With DFT (PBEsol), we obtain for a neutral interstitial H atom in ordered AlAs0.75P0.25 (P-43m, cubic) (periodic cell with 32 atoms) (remark: doubtful: the moment doesn't fit the electron count, so bands are partly filled on this k-mesh) a cell spin magnetic moment of 0.777 Bohr magnetons and a largest single-site spin moment (m_max) of 0.089 Bohr magnetons.